DFT results

## lanthanum zinc germanide (LaZn₂Ge₂) (P3̄m1)
BEEF-vdW results
density of states within about 0.2 eV of the Fermi energy: 0.522 states/eV per atom

## As2 Ga4 P1 Sb1 (I4̄)
PBEsol results
elastic constant C13: 47.87 GPa
elastic constant C33: 105.9 GPa
elastic constant C44: 52.36 GPa
Hill-averaged Poisson ratio: 0.244
Vickers hardness (empirical model): 6.262 GPa
longitudinal sound speed in the polycrystalline material: 4.866 km/s